Calculated properties

rMS-RPBEl gives Ni₄Sn₅Ge₃ in P-43m a calculated band-gap energy of 0.00 eV.

GGA-PBEsol predicts that LiAgGa2Se3Te in P1 has a calculated band-gap energy of 1.15 eV.

r²SCANh gives TiSiC₂ in P-4m2 (at 6 gigapascals) a calculated band-gap energy of 1.49 eV.

DFT-LDA predicts that MgY₂In in Fm-3m (in the MgSc₂In lattice) has a calculated band-gap energy of 0.00 eV.

rev-vdW-DF2 predicts that Al₂BiSe in R-3m has a calculated band-gap energy of 0.00 eV.

GGA-PBEsol predicts that NbZr₂CN₂ in I4mm (in the HfZr₂CN₂ lattice) has a calculated band-gap energy of 0.00 eV.

DFT-LDA predicts that HfTi₄S₄Se₆ in P3m1 ([1-100] axis strained uniaxially by -1.2%) has a calculated band-gap energy of 0.00 eV.

HISS+SOC gives Mg₂CdSc₆Zn₃ in Cmmm a calculated band-gap energy of 0.00 eV.